Simulation summary

the Si–Mo pair (neutral atoms, isolated) (lowest state found, repulsive part of V(R), classical collision of moving Si with stationary Mo, lab-frame projectile energy) was studied in scalar-relativistic r2SCAN (remark: not checked against measurements), where its stopping cross section due to elastic nuclear collisions at 129 eV equals 170 eV Å², its stopping cross section due to elastic nuclear collisions at 388 eV equals 307 eV Å², its stopping cross section due to elastic nuclear collisions at 1293 eV equals 497 eV Å² and its stopping cross section due to elastic nuclear collisions at 3878 eV equals 714 eV Å². Within scalar-relativistic r2SCAN, the He–Re pair (neutral atoms, isolated) (lowest state found, repulsive part of V(R), classical collision of moving Re with stationary He, lab-frame projectile energy) (remark: not checked against measurements) is found to have a stopping cross section due to elastic nuclear collisions at 4752 eV of 336 eV Å², a stopping cross section due to elastic nuclear collisions at 14256 eV of 533 eV Å², a stopping cross section due to elastic nuclear collisions at 47521 eV of 768 eV Å² and a stopping cross section due to elastic nuclear collisions at 142564 eV of 925 eV Å². Within scalar-relativistic r2SCAN, an isolated pair of neutral Ti and I atoms (lowest electronic state found, classical scattering by the repulsive part of the potential, I striking Ti at rest, by laboratory energy) (remark: not checked against measurements) is found to have a stopping cross section due to elastic nuclear collisions at 365 eV of 704 eV Å², a stopping cross section due to elastic nuclear collisions at 1095 eV of 1280 eV Å², a stopping cross section due to elastic nuclear collisions at 3651 eV of 2150 eV Å² and a stopping cross section due to elastic nuclear collisions at 10954 eV of 3290 eV Å². Within scalar-relativistic r2SCAN, an isolated pair of neutral F and Os atoms (lowest electronic state found, classical scattering by the repulsive part of the potential, F striking Os at rest, by laboratory energy) (remark: not checked against measurements) is found to have a stopping cross section due to elastic nuclear collisions at 110 eV of 53.5 eV Å², a stopping cross section due to elastic nuclear collisions at 330 eV of 100 eV Å², a stopping cross section due to elastic nuclear collisions at 1100 eV of 180 eV Å² and a stopping cross section due to elastic nuclear collisions at 3300 eV of 267 eV Å². Within scalar-relativistic r2SCAN, the Co–Ag pair (neutral atoms, isolated) (lowest state found, repulsive part of V(R), classical collision of moving Ag with stationary Co, lab-frame projectile energy) (remark: not checked against measurements) is found to have a stopping cross section due to elastic nuclear collisions at 283 eV of 531 eV Å², a stopping cross section due to elastic nuclear collisions at 849 eV of 991 eV Å², a stopping cross section due to elastic nuclear collisions at 2830 eV of 1820 eV Å² and a stopping cross section due to elastic nuclear collisions at 8491 eV of 2970 eV Å². the S–I pair (neutral atoms, isolated) (lowest state found, repulsive part of V(R), classical collision of moving S with stationary I, lab-frame projectile energy) was studied in scalar-relativistic r2SCAN (remark: not checked against measurements), where its stopping cross section due to elastic nuclear collisions at 125 eV equals 186 eV Å², its stopping cross section due to elastic nuclear collisions at 376 eV equals 328 eV Å², its stopping cross section due to elastic nuclear collisions at 1253 eV equals 549 eV Å² and its stopping cross section due to elastic nuclear collisions at 3758 eV equals 787 eV Å². the Ti–Nb pair (neutral atoms, isolated) (lowest state found, repulsive part of V(R), classical collision of moving Ti with stationary Nb, lab-frame projectile energy) was studied in scalar-relativistic r2SCAN (remark: not checked against measurements), where its stopping cross section due to elastic nuclear collisions at 152 eV equals 254 eV Å², its stopping cross section due to elastic nuclear collisions at 455 eV equals 488 eV Å², its stopping cross section due to elastic nuclear collisions at 1515 eV equals 896 eV Å² and its stopping cross section due to elastic nuclear collisions at 4546 eV equals 1340 eV Å². an isolated pair of neutral K and Ta atoms (lowest electronic state found, classical scattering by the repulsive part of the potential, K striking Ta at rest, by laboratory energy) was studied in scalar-relativistic r2SCAN (remark: not checked against measurements), where its stopping cross section due to elastic nuclear collisions at 122 eV equals 153 eV Å², its stopping cross section due to elastic nuclear collisions at 365 eV equals 281 eV Å², its stopping cross section due to elastic nuclear collisions at 1216 eV equals 504 eV Å² and its stopping cross section due to elastic nuclear collisions at 3648 eV equals 785 eV Å². the Ti–V pair (neutral atoms, isolated) (lowest state found, repulsive part of V(R), classical collision of moving Ti with stationary V, lab-frame projectile energy) was studied in scalar-relativistic r2SCAN (remark: not checked against measurements), where its stopping cross section due to elastic nuclear collisions at 194 eV equals 284 eV Å², its stopping cross section due to elastic nuclear collisions at 582 eV equals 524 eV Å², its stopping cross section due to elastic nuclear collisions at 1940 eV equals 944 eV Å² and its stopping cross section due to elastic nuclear collisions at 5819 eV equals 1360 eV Å². the C–Sb pair (neutral atoms, isolated) (lowest state found, repulsive part of V(R), classical collision of moving C with stationary Sb, lab-frame projectile energy) was studied in scalar-relativistic r2SCAN (remark: not checked against measurements), where its stopping cross section due to elastic nuclear collisions at 110 eV equals 51.5 eV Å², its stopping cross section due to elastic nuclear collisions at 330 eV equals 87.4 eV Å², its stopping cross section due to elastic nuclear collisions at 1099 eV equals 139 eV Å² and its stopping cross section due to elastic nuclear collisions at 3296 eV equals 181 eV Å². Within scalar-relativistic r2SCAN, the Tl–Pb pair (neutral atoms, isolated) (lowest state found, repulsive part of V(R), classical collision of moving Tl with stationary Pb, lab-frame projectile energy) (remark: not checked against measurements) is found to have a stopping cross section due to elastic nuclear collisions at 199 eV of 629 eV Å², a stopping cross section due to elastic nuclear collisions at 596 eV of 1270 eV Å², a stopping cross section due to elastic nuclear collisions at 1986 eV of 2500 eV Å² and a stopping cross section due to elastic nuclear collisions at 5959 eV of 4310 eV Å². the H–Sn pair (neutral atoms, isolated) (lowest state found, repulsive part of V(R), classical collision of moving Sn with stationary H, lab-frame projectile energy) was studied in scalar-relativistic r2SCAN (remark: not checked against measurements), where its stopping cross section due to elastic nuclear collisions at 11877 eV equals 227 eV Å², its stopping cross section due to elastic nuclear collisions at 35630 eV equals 321 eV Å², its stopping cross section due to elastic nuclear collisions at 118768 eV equals 396 eV Å² and its stopping cross section due to elastic nuclear collisions at 356304 eV equals 381 eV Å². Within scalar-relativistic r2SCAN, the Mg–Pd pair (neutral atoms, isolated) (lowest state found, repulsive part of V(R), classical collision of moving Pd with stationary Mg, lab-frame projectile energy) (remark: not checked against measurements) is found to have a stopping cross section due to elastic nuclear collisions at 538 eV of 578 eV Å², a stopping cross section due to elastic nuclear collisions at 1614 eV of 1040 eV Å², a stopping cross section due to elastic nuclear collisions at 5379 eV of 1720 eV Å² and a stopping cross section due to elastic nuclear collisions at 16136 eV of 2450 eV Å². an isolated pair of neutral Se and Ta atoms (lowest electronic state found, classical scattering by the repulsive part of the potential, Se striking Ta at rest, by laboratory energy) was studied in scalar-relativistic r2SCAN (remark: not checked against measurements), where its stopping cross section due to elastic nuclear collisions at 144 eV equals 290 eV Å², its stopping cross section due to elastic nuclear collisions at 431 eV equals 556 eV Å², its stopping cross section due to elastic nuclear collisions at 1436 eV equals 1040 eV Å² and its stopping cross section due to elastic nuclear collisions at 4309 eV equals 1750 eV Å². the Te–Au pair (neutral atoms, isolated) (lowest state found, repulsive part of V(R), classical collision of moving Te with stationary Au, lab-frame projectile energy) was studied in scalar-relativistic r2SCAN (remark: not checked against measurements), where its stopping cross section due to elastic nuclear collisions at 165 eV equals 453 eV Å², its stopping cross section due to elastic nuclear collisions at 494 eV equals 911 eV Å², its stopping cross section due to elastic nuclear collisions at 1648 eV equals 1770 eV Å² and its stopping cross section due to elastic nuclear collisions at 4943 eV equals 2980 eV Å². Within scalar-relativistic r2SCAN, an isolated pair of neutral Be and Zn atoms (lowest electronic state found, classical scattering by the repulsive part of the potential, Zn striking Be at rest, by laboratory energy) (remark: not checked against measurements) is found to have a stopping cross section due to elastic nuclear collisions at 825 eV of 314 eV Å², a stopping cross section due to elastic nuclear collisions at 2476 eV of 500 eV Å², a stopping cross section due to elastic nuclear collisions at 8255 eV of 697 eV Å² and a stopping cross section due to elastic nuclear collisions at 24764 eV of 823 eV Å². an isolated pair of neutral Be and Sb atoms (lowest electronic state found, classical scattering by the repulsive part of the potential, Be striking Sb at rest, by laboratory energy) was studied in scalar-relativistic r2SCAN (remark: not checked against measurements), where its stopping cross section due to elastic nuclear collisions at 107 eV equals 34.8 eV Å², its stopping cross section due to elastic nuclear collisions at 322 eV equals 56.7 eV Å², its stopping cross section due to elastic nuclear collisions at 1074 eV equals 83.2 eV Å² and its stopping cross section due to elastic nuclear collisions at 3222 eV equals 103 eV Å². the Cl–Ni pair (neutral atoms, isolated) (lowest state found, repulsive part of V(R), classical collision of moving Ni with stationary Cl, lab-frame projectile energy) was studied in scalar-relativistic r2SCAN (remark: not checked against measurements), where its stopping cross section due to elastic nuclear collisions at 266 eV equals 362 eV Å², its stopping cross section due to elastic nuclear collisions at 797 eV equals 661 eV Å², its stopping cross section due to elastic nuclear collisions at 2656 eV equals 1180 eV Å² and its stopping cross section due to elastic nuclear collisions at 7967 eV equals 1680 eV Å². Within scalar-relativistic r2SCAN, the Ar–Sn pair (neutral atoms, isolated) (lowest state found, repulsive part of V(R), classical collision of moving Ar with stationary Sn, lab-frame projectile energy) (remark: not checked against measurements) is found to have a stopping cross section due to elastic nuclear collisions at 134 eV of 231 eV Å², a stopping cross section due to elastic nuclear collisions at 401 eV of 403 eV Å², a stopping cross section due to elastic nuclear collisions at 1337 eV of 696 eV Å² and a stopping cross section due to elastic nuclear collisions at 4010 eV of 1020 eV Å². Within scalar-relativistic r2SCAN, the Be–Rh pair (neutral atoms, isolated) (lowest state found, repulsive part of V(R), classical collision of moving Rh with stationary Be, lab-frame projectile energy) (remark: not checked against measurements) is found to have a stopping cross section due to elastic nuclear collisions at 1242 eV of 392 eV Å², a stopping cross section due to elastic nuclear collisions at 3726 eV of 658 eV Å², a stopping cross section due to elastic nuclear collisions at 12418 eV of 988 eV Å² and a stopping cross section due to elastic nuclear collisions at 37255 eV of 1250 eV Å². an isolated pair of neutral Y and Ag atoms (lowest electronic state found, classical scattering by the repulsive part of the potential, Ag striking Y at rest, by laboratory energy) was studied in scalar-relativistic r2SCAN (remark: not checked against measurements), where its stopping cross section due to elastic nuclear collisions at 221 eV equals 525 eV Å², its stopping cross section due to elastic nuclear collisions at 664 eV equals 1010 eV Å², its stopping cross section due to elastic nuclear collisions at 2213 eV equals 1950 eV Å² and its stopping cross section due to elastic nuclear collisions at 6640 eV equals 3100 eV Å². an isolated pair of neutral Lu and W atoms (lowest electronic state found, classical scattering by the repulsive part of the potential, Lu striking W at rest, by laboratory energy) was studied in scalar-relativistic r2SCAN (remark: not checked against measurements), where its stopping cross section due to elastic nuclear collisions at 195 eV equals 486 eV Å², its stopping cross section due to elastic nuclear collisions at 586 eV equals 989 eV Å², its stopping cross section due to elastic nuclear collisions at 1952 eV equals 2020 eV Å² and its stopping cross section due to elastic nuclear collisions at 5855 eV equals 3630 eV Å². the Na–Kr pair (neutral atoms, isolated) (lowest state found, repulsive part of V(R), classical collision of moving Kr with stationary Na, lab-frame projectile energy) was studied in scalar-relativistic r2SCAN (remark: not checked against measurements), where its stopping cross section due to elastic nuclear collisions at 465 eV equals 525 eV Å², its stopping cross section due to elastic nuclear collisions at 1394 eV equals 869 eV Å², its stopping cross section due to elastic nuclear collisions at 4645 eV equals 1420 eV Å² and its stopping cross section due to elastic nuclear collisions at 13935 eV equals 1920 eV Å². Within scalar-relativistic r2SCAN, the Ba–Lu pair (neutral atoms, isolated) (lowest state found, repulsive part of V(R), classical collision of moving Ba with stationary Lu, lab-frame projectile energy) (remark: not checked against measurements) is found to have a stopping cross section due to elastic nuclear collisions at 178 eV of 510 eV Å², a stopping cross section due to elastic nuclear collisions at 535 eV of 973 eV Å², a stopping cross section due to elastic nuclear collisions at 1785 eV of 1840 eV Å² and a stopping cross section due to elastic nuclear collisions at 5355 eV of 3120 eV Å². the Cl–Mn pair (neutral atoms, isolated) (lowest state found, repulsive part of V(R), classical collision of moving Cl with stationary Mn, lab-frame projectile energy) was studied in scalar-relativistic r2SCAN (remark: not checked against measurements), where its stopping cross section due to elastic nuclear collisions at 165 eV equals 241 eV Å², its stopping cross section due to elastic nuclear collisions at 494 eV equals 429 eV Å², its stopping cross section due to elastic nuclear collisions at 1645 eV equals 723 eV Å² and its stopping cross section due to elastic nuclear collisions at 4936 eV equals 1010 eV Å². the Cu–Hg pair (neutral atoms, isolated) (lowest state found, repulsive part of V(R), classical collision of moving Cu with stationary Hg, lab-frame projectile energy) was studied in scalar-relativistic r2SCAN (remark: not checked against measurements), where its stopping cross section due to elastic nuclear collisions at 132 eV equals 225 eV Å², its stopping cross section due to elastic nuclear collisions at 395 eV equals 432 eV Å², its stopping cross section due to elastic nuclear collisions at 1317 eV equals 809 eV Å² and its stopping cross section due to elastic nuclear collisions at 3950 eV equals 1360 eV Å². the Mg–Ag pair (neutral atoms, isolated) (lowest state found, repulsive part of V(R), classical collision of moving Ag with stationary Mg, lab-frame projectile energy) was studied in scalar-relativistic r2SCAN (remark: not checked against measurements), where its stopping cross section due to elastic nuclear collisions at 544 eV equals 592 eV Å², its stopping cross section due to elastic nuclear collisions at 1631 eV equals 1060 eV Å², its stopping cross section due to elastic nuclear collisions at 5438 eV equals 1750 eV Å² and its stopping cross section due to elastic nuclear collisions at 16314 eV equals 2500 eV Å². Within scalar-relativistic r2SCAN, the V–Cd pair (neutral atoms, isolated) (lowest state found, repulsive part of V(R), classical collision of moving V with stationary Cd, lab-frame projectile energy) (remark: not checked against measurements) is found to have a stopping cross section due to elastic nuclear collisions at 145 eV of 268 eV Å², a stopping cross section due to elastic nuclear collisions at 436 eV of 484 eV Å², a stopping cross section due to elastic nuclear collisions at 1453 eV of 873 eV Å² and a stopping cross section due to elastic nuclear collisions at 4359 eV of 1370 eV Å². Within scalar-relativistic r2SCAN, the Y–Nb pair (neutral atoms, isolated) (lowest state found, repulsive part of V(R), classical collision of moving Y with stationary Nb, lab-frame projectile energy) (remark: not checked against measurements) is found to have a stopping cross section due to elastic nuclear collisions at 196 eV of 466 eV Å², a stopping cross section due to elastic nuclear collisions at 587 eV of 901 eV Å², a stopping cross section due to elastic nuclear collisions at 1957 eV of 1640 eV Å² and a stopping cross section due to elastic nuclear collisions at 5871 eV of 2550 eV Å². Within scalar-relativistic r2SCAN, the Be–Cl pair (neutral atoms, isolated) (lowest state found, repulsive part of V(R), classical collision of moving Cl with stationary Be, lab-frame projectile energy) (remark: not checked against measurements) is found to have a stopping cross section due to elastic nuclear collisions at 493 eV of 289 eV Å², a stopping cross section due to elastic nuclear collisions at 1480 eV of 401 eV Å², a stopping cross section due to elastic nuclear collisions at 4934 eV of 520 eV Å² and a stopping cross section due to elastic nuclear collisions at 14801 eV of 529 eV Å². Within scalar-relativistic r2SCAN, the Fe–Cd pair (neutral atoms, isolated) (lowest state found, repulsive part of V(R), classical collision of moving Fe with stationary Cd, lab-frame projectile energy) (remark: not checked against measurements) is found to have a stopping cross section due to elastic nuclear collisions at 150 eV of 286 eV Å², a stopping cross section due to elastic nuclear collisions at 449 eV of 522 eV Å², a stopping cross section due to elastic nuclear collisions at 1497 eV of 939 eV Å² and a stopping cross section due to elastic nuclear collisions at 4490 eV of 1520 eV Å². Within scalar-relativistic r2SCAN, an isolated pair of neutral Be and Ir atoms (lowest electronic state found, classical scattering by the repulsive part of the potential, Be striking Ir at rest, by laboratory energy) (remark: not checked against measurements) is found to have a stopping cross section due to elastic nuclear collisions at 105 eV of 21.0 eV Å², a stopping cross section due to elastic nuclear collisions at 314 eV of 36.0 eV Å², a stopping cross section due to elastic nuclear collisions at 1047 eV of 56.9 eV Å² and a stopping cross section due to elastic nuclear collisions at 3141 eV of 75.8 eV Å².